Simulation summary

crystal	space group	system	functional	remark	activation energy for F diffusion in the perfect crystal from MD with a DFT-corrected potential [eV]
Sr2LaF7	Imm2	element: F, temperature: 800, vacancies: 0	PET-MAD corrected by r2SCAN, by classical dynamics	from a line fitted to a curved Arrhenius plot	0.47
Pb2BiF7	I4	element: F, temperature: 800, vacancies: 0	PET-MAD corrected by r2SCAN, by classical dynamics	the mean slope of a curved Arrhenius plot, from simulated cells that differ widely	0.58